Simulation summary

compound  symmetry  case  functional  result
Fe5OsPt2  Cmmm, orthorhombic  -  WC  electronic DOS in a window of about ±0.2 eV centered on the Fermi energy 1.247 states/eV per atom; spin polarisation in the vicinity of the Fermi level -4.33 %; largest atomic spin magnetic moment 2.725 Bohr magnetons
ordered Zr0.5Ti0.5N  R-3m, rhombohedral  +1.6% biaxial strain parallel to (0001)  DFT-PBE  electronic DOS in a window of about ±0.2 eV centered on the Fermi energy 0.393 states/eV per atom; elastic strain energy 7.431 meV per atom; mean in-plane stress σ_∥ (positive = tensile) 6.939 GPa